{"formula": "non-crystalline In-Ga oxide of metal composition In:Ga = 1:1", "case": "O atom (bonded to 1 In and 2 Ga; 2.63 Å from the defect) at an O vacancy holding one H (charge +1; as H on metal; the missing O was bonded to 1 In and 3 Ga; nearest metals Ga at 1.8 Å, In at 2.0 Å, Ga at 2.5 Å, Ga at 2.7 Å and Ga at 3.0 Å)", "xc": "LAK on r2SCAN geometries", "remark": "such values missed their lab check; a learned potential made the glass", "¹⁷O quadrupole coupling C_Q (eQV_zz/h) [MHz]": 4.78}
{"formula": "beta-gallium oxide", "sg": "#12", "case": "arsenic in an interstitial position, lowest-energy structure on the migration pathway", "xc": "r²SCAN", "remark": "a rival form or path lies close; not checked against measurements", "lowest principal value of the elastic dipole tensor for q = +3, E_F = E_VBM (positive = expansive) [eV]": 21.3, "middle eigenvalue of the elastic dipole tensor, charge state +3, E_F at the valence band maximum (positive for lattice expansion) [eV]": 22.8, "highest principal component of the elastic dipole tensor, P_max (charge state +3, Fermi level at the valence band maximum, positive for expansion of the host) [eV]": 25.6}
{"formula": "clean (110) surface of tungsten", "case": "bis(ethylcyclopentadienyl)ruthenium adsorbed on a full inhibitor layer of aniline (bound by aniline → C6H6N* + ½ H2; 2.0 per nm²), lateral cell area: 1.48 nm²", "xc": "transition-state theory on rev-vdW-DF2//r2SCAN+rVV10", "remark": "not checked against measurements; with estimated vibrations", "Arrhenius activation energy of molecular desorption at 250 °C [eV]": 0.84, "lg(k_des/s⁻¹), molecular desorption, T = 150 °C": 8.2, "lg(k_des/s⁻¹), molecular desorption, T = 250 °C": 10.2, "lg(k_des/s⁻¹), molecular desorption, T = 350 °C": 11.4}
{"formula": "hcp Ru(0001) / L12 Al3Sc(111) junction", "case": "bottom-to-top order, 13:3 surface-cell match, maximum strain 1.3%, 16° twist between close-packed rows of successive crystals", "xc": "RPBE", "remark": "the same calculation in r2SCAN missed its lab check; an idealized interface", "work of adhesion between lower Ru and upper Al3Sc [J m⁻²]": 3.26}
{"formula": "Mg/Nb co-substituted wurtzite GaN with cation-site fractions of 33.3% Mg and 16.7% Nb", "case": "unstressed single-domain crystal, disorder represented by a single Ga24Mg16Nb8N48 quasirandom cell", "xc": "r²SCAN", "remark": "not checked against measurements", "piezoelectric stress constant e33 [C/m²]": 1.63, "piezoelectric stress constant e31 [C/m²]": -0.38, "piezoelectric stress constant e15 [C/m²]": -0.17, "clamped-film piezoelectric coefficient e31,f [C/m²]": -1.15}
{"formula": "non-crystalline In-Zn oxide of metal composition In:Zn = 1:3", "case": "Zn atom (bonded to 5 O at 2.00 to 2.16 Å), quenched structure 2, no defects", "xc": "r²SCAN", "remark": "such values missed their lab check; a learned potential made the glass", "⁶⁷Zn NMR quadrupolar coupling parameter C_Q [MHz]": 18.6, "η (EFG)": 0.18}
{"formula": "polar orthorhombic (space group No. 29) HfO2 with Sc on 6.25% of cation sites, compensating V_O on 1.56% and uncompensated V_O on 3.12% of O sites", "case": "fully relaxed, one Hf30Sc2O61 special quasirandom structure (SQS), single-domain, x_1 along the long axis and x_3 along P, with P referenced to fluorite", "xc": "r2SCAN+rVV10", "clamped-ion piezoelectric stress constant e33 [C/m²]": 0.57, "internal-strain part of the piezoelectric stress constant e33 [C/m²]": -2.08, "C33 (clamped-ion) [GPa]": 436}
{"formula": "reactant adduct in the vapor-phase protolysis step PtCl2(CO)2 + N2H4 → Pt(NH2NH)Cl(CO)2 + HCl", "case": "spin multiplicity 1", "xc": "ωB97X-D3(BJ)", "platinum–chlorine distance for the bond that the reaction cleaves [Å]": 2.30, "Mayer bond order (MBO) of the Pt–Cl bond cleaved during the reaction": 0.75, "hydrogen–nitrogen distance for the bond that the reaction cleaves [Å]": 1.02, "Mayer bond order (MBO) of the H–N bond cleaved during the reaction": 0.99, "r(Pt–N) for the bond made in the reaction [Å]": 2.85, "platinum-nitrogen bond order from Mayer analysis for the bond that the reaction forms": 0.06}
{"formula": "aluminum nitride", "case": "iron substitutional on aluminum, defect conc. 1E20/cm3, q = -1, 4 unpaired e⁻, directional avg., excl. free-carrier scattering", "xc": "HSE06 (partly with r2SCAN force constants) + T-matrix and Boltzmann transport", "remark": "the same calculation in r2SCAN missed its lab check on dopants that give free carriers; leaves out scattering by the defect's spin or reorientation", "κ_L (300 K, defect mass perturbation only) [W/m·K]": 227}
{"formula": "gas-phase dissociative electron attachment e⁻ + GaMe3(PMe3) → GaMe3⁻ + PMe3", "xc": "B2GP-PLYP-D3(BJ)//ωB97X-D3(BJ)", "remark": "not checked against measurements", "thermochemical reaction threshold ΔE(0 K) [eV]": 1.02}
{"formula": "freestanding monolayer h-BN with Al substituted at the N site", "xc": "dielectric-dependent range-separated hybrid r2SCAN", "remark": "the same atoms are lower as another defect; the conduction band edge is a weakly bound state; such values missed their lab check", "(+/0) defect level below the bottom of the conduction band [eV]": 4.98, "(0/−) defect level below the bottom of the conduction band [eV]": 2.17}
{"formula": "[MoO3(C2O4)]2− in water", "case": "distorted trigonal bipyramidal, singlet, ligand bound by 2 carboxyl O; ligand, in any protonation state: oxalate", "xc": "B3LYP-D4/C-PCM with no outer waters", "highest harmonic frequency [1/cm]": 1717}
{"formula": "electron-attachment-induced cleavage of vapor-phase ZrFCl3 into neutral ZrCl3 and the atomic fluorine anion", "xc": "PBE0-D3(BJ)//ωB97X-D3(BJ)", "remark": "not checked against measurements", "thermochemical reaction threshold ΔE(0 K) [eV]": 3.15}
{"formula": "gas-phase dissociative electron attachment e⁻ + GaH2(NEtMe) → GaH2 + NEtMe⁻", "xc": "ωB97M-V//ωB97X-D3(BJ)", "remark": "not checked against measurements", "thermochemical reaction threshold ΔE(0 K) [eV]": 2.80}
{"formula": "gaseous Ni(iPr-amd)", "case": "name: (N,N'-diisopropylacetamidinato)nickel", "xc": "ωB97M-V without VV10//ωB97X-D3(BJ)", "magnitude of the dipole moment [D]": 0.08}
{"formula": "the gas-phase dissociation Ta(NH2)3⁻ → Ta(NH2)2⁻ + NH2", "xc": "ωB97M-V//ωB97X-D3(BJ)", "remark": "not checked against measurements; more diffuse functions might bind the anion more; the ion is at best metastable", "E_diss at 0 K [eV]": 3.93}
{"formula": "vacancy-compensated Si-doped zinc-blende AlN (Si on 6.25% and vacancies on 2.08% of cation sites)", "case": "unstressed, disorder represented by a single Al44Si3N48 quasirandom cell", "xc": "r²SCAN", "remark": "the same calculation in HSE06 missed its lab check", "calculated E_gap (counting any defect levels) [eV]": 2.28}
{"formula": "glassy SiO_x at x = 1.75 (Si40O70 structural model)", "case": "reaction Si-O + NH3 → Si-NH2 + H-O of one molecule with one Si-O bond, at one 1.63 Å bond picked as typical, with the attacked Si bonded to 3 O and 1 Si, and the leaving O to 2 Si at an angle of 144° to the bond, in the product", "xc": "r2SCAN+rVV10", "remark": "the glass is a bond-switching model; other bonds change too", "Bader charge on the attacked Si atom [e]": 2.39, "leaving O Bader charge [e]": -1.45, "Bader charge q of the N from the incoming molecule [e]": -1.63, "partial charge (Bader) on the transferred H [e]": 0.64}
{"formula": "diamond cubic Si", "sg": "Fd-3m", "case": "Ge on Si's site next to a vacancy of Si, charge +1, spin 1/2, about Cs symmetry, nucleus: Si with 3 Si at 2.34 to 2.37 Å and 1 Ge at 2.40 Å, 5.99 Å from the atom with the most spin", "xc": "HSE06", "remark": "sensitive to the k-mesh; the isotropic part lacks core polarization", "isotropic hyperfine interaction with the ²⁹Si nucleus [MHz]": -14.1, "axial component b of the ²⁹Si hyperfine tensor (A∥ = a + 2b) [MHz]": -3.82}
{"formula": "Si–N bond cleavage in the silicon nitride cluster model Si(OH)3-NH2 by HF with acetic acid in aqueous solution", "case": "associative route in 1 M pre-associated etchant with 3 extra explicit solvent waters", "xc": "B3LYP-D4/C-PCM", "remark": "this method missed its lab check; ωB97M-V's Si-N barriers are far below those from measured etch rates", "ΔG at 25 °C from the lower to the upper of the two points defining the ωB97M-V barrier [kJ mol⁻¹]": 12.1}
{"formula": "SiF3N(CH3)2* → SiF2N(CH3)2* + F* on Co/Si-terminated CoSi(100)", "xc": "harmonic transition-state theory on RPBE//rev-vdW-DF2", "log10 of the reverse rate constant in s⁻¹ at 300 °C, per site at unit coverages": -1.8, "log10 of the reactive sticking coefficient at 300 °C": -16.8}
{"formula": "amorphous WO3 with 4.1 OH per nm² (a model of tungsten's native oxide) versus amorphous Si3N4 with 4.3 NH2 and 4.3 NH per nm²", "case": "initial uptake of MoF6 with no inhibitor, at 10 Pa precursor", "xc": "transition-state theory on optB88-vdW//r2SCAN+rVV10 (no better than guessing on published processes)", "remark": "r2SCAN+rVV10 missed its lab check on sticking probabilities; first steps on ideal surfaces, not a film's selectivity; one patch of a glass that a learned potential made; the limits are for a further step that takes 1 s or no time; the slab has a lower form; this approach missed its lab check on selectivity; uptake on oxidised W may be too high", "lower limit of log10 of the uptake rate on oxidized W over that on Si3N4 at 250 °C": -7.6, "lower limit of log10 of the uptake rate on oxidized W over that on Si3N4 at 400 °C": -5.7, "lower limit of log10 of the uptake rate on oxidized W over that on Si3N4 at 550 °C": -5.5, "upper limit of log10 of the uptake rate on oxidised W over that on Si3N4 at 250 °C": 0.5, "upper limit of log10 of the uptake rate on oxidised W over that on Si3N4 at 400 °C": 1.8, "upper limit of log10 of the uptake rate on oxidised W over that on Si3N4 at 550 °C": 2.1}
{"formula": "Pb3Ca", "sg": "#221", "xc": "RPBE + Boltzmann transport with electron-phonon scattering", "remark": "the same calculation in r2SCAN missed its lab check on Hall coefficients for a constant mean free path; the lattice has imaginary phonons at 295 K in one or more functionals; may not be converged; the phonons aren't converged", "ordinary R_H (295 K, B → 0) [×10⁻¹⁰ m³/C]": -8.41, "phonon-limited Hall mobility μ_H at 295 K [cm² V⁻¹ s⁻¹]": 29}
{"formula": "amorphous indium gallium zinc oxide with an atomic ratio of In:Ga:Zn = 3:1:2", "case": "In atom (neighbours O at 2.12, 2.12, 2.12, 2.22, 2.22 and 2.33 Å; nearest metal Ga at 3.03 Å; 4.39 Å from the defect) at an O vacancy (charge +1; the missing O was bonded to 2 In, 1 Ga and 1 Zn; nearest metals Ga at 1.8 Å, In at 2.2 Å, In at 2.6 Å, Zn at 2.7 Å and Ga at 3.7 Å)", "xc": "r²SCAN", "remark": "a learned potential made the glass; it may ionize in a larger cell; this form is never the stable one in HSE06", "local s spin magnetization inside the PAW sphere [electrons]": 0.005, "p spin population ρ_p inside the atom's PAW sphere [electrons]": 0.001, "atomic d spin population ρ_d within the PAW radius [electrons]": 0.000}
{"formula": "low-density a-InGaZnO4 model with ρ = 4.75 g·cm⁻³", "case": "O atom (neighbours Ga at 1.83 Å (which has 3 O), Ga at 1.91 Å (4 O), In at 2.17 Å (5 O); 3.24 Å from the defect) at an O vacancy (charge +1; the missing O was bonded to 1 In and 1 Ga; nearest metals Ga at 1.9 Å, In at 1.9 Å, In at 3.2 Å, Zn at 3.5 Å and Zn at 3.9 Å)", "xc": "HSE06 on r2SCAN geometries", "remark": "not checked against measurements; a learned potential made the glass; this form is never the stable one in HSE06", "oxygen-17 isotropic hyperfine coupling (HFC) [MHz]": -40.4, "¹⁷O hyperfine principal value (smallest in magnitude) [MHz]": -29.3, "intermediate-magnitude principal value of the ¹⁷O hyperfine tensor [MHz]": -30.0, "principal ¹⁷O hyperfine coupling constant of largest magnitude [MHz]": -62.1}
{"formula": "A15 Mo3Ge", "sg": "#223", "xc": "r²SCAN", "remark": "not checked against measurements", "open Fermi surface sheets as a percentage of total Fermi surface area [%]": 75, "contribution of closed hole sheets to the total Fermi surface area [%]": 18, "contribution of closed electron sheets to the total Fermi surface area [%]": 6}
{"formula": "the gas-phase dissociation SiMe2(nPr) → SiMe(nPr) + CH3", "xc": "B2GP-PLYP-D3(BJ)//ωB97X-D3(BJ)", "remark": "not checked against measurements", "BDE at 0 K [eV]": 2.67}
{"formula": "carbon-doped SiGe (F-43m) with a dopant concentration of 3.7×10²⁰ atoms/cm³ (1.56% of the silicon replaced)", "case": "non-SOC calculation, ordered alloy host at its undoped r2SCAN lattice constants, periodic neutral impurity array", "xc": "LAK on r2SCAN geometries", "remark": "not checked against measurements", "number of free carriers per dopant atom in the host bands": 0.00}
{"formula": "initially bare CoSi2(111), ending in a Si-Co-Si trilayer, after adsorbing 24.6 H per nm²", "case": "reaction 1/2 H2(g) → H(surface), lateral cell area of 1.10 nm²", "xc": "RPBE//r2SCAN+rVV10", "remark": "not checked against measurements; a rebuilt layer, which a real surface needn't reach", "avg. reaction energy, zero to current coverage [eV]": 0.07, "incremental reaction energy, averaged from 16.4 per nm² up to this coverage [eV]": 0.45}
{"formula": "amorphous indium gallium zinc oxide with an atomic ratio of In:Ga:Zn = 1:1:4", "case": "Zn atom (neighbours O at 1.91, 1.96 and 2.02 Å; H at 1.65 Å; nearest metal Zn at 3.01 Å; 1.65 Å from the defect) at an O vacancy holding two H (charge 0; as two H on metals; the missing O was bonded to 4 Zn; nearest metals Zn at 1.9 Å, Zn at 2.0 Å, Zn at 2.1 Å, Zn at 2.1 Å and Zn at 3.7 Å)", "xc": "LAK on r2SCAN geometries", "remark": "such values missed their lab check; a learned potential made the glass; includes a lasting rearrangement of the glass", "⁶⁷Zn NMR quadrupolar coupling parameter C_Q [MHz]": -13.4, "η (EFG)": 0.32}
{"formula": "gaseous InMe(AsH3)", "case": "name: (arsine)(methyl)indium", "xc": "ωB97X-D3(BJ)", "indium–carbon distance [Å]": 2.252, "indium–arsenic distance [Å]": 3.270, "As–In–C valence angle [deg]": 72}
{"formula": "gas-phase dissociation TiCp(NH2)2⁺ → Ti(NH2)2 + Cp⁺", "xc": "ωB97M-V//ωB97X-D3(BJ)", "remark": "not checked against measurements", "E_diss at 0 K [eV]": 6.17}